crystal & space group & case & functional & remark & result \\
\hline
Mg2Pt5Sb & Pbam & neutral Sb vacancy, 32-atom cell & r2SCAN+SOC & - & electronic DOS in a window of about ±0.4 eV centered on the Fermi energy 0.308 states/eV per atom \\
Mg$_3$Au$_2$In & P4/mmm, tetragonal & (101) surface, 6.3 Å film & DFT-PBEsol & - & work function φ 3.97 eV \\
Pb$_5$SnSe$_3$Te$_3$ & Cm, monoclinic & neutral vacant selenium site (site 1 of 3), 36-atom cell, from the pure elements & DFT-HSE06 & doubtful: it includes the strain energy of another functional's geometry & defect formation enthalpy ΔH$_f$ 2.45 eV \\
ZrMoSi & Pnma, orthorhombic & (010) surface, 3.5 Å film & DFT-r2SCAN & - & work function φ 3.78 eV \\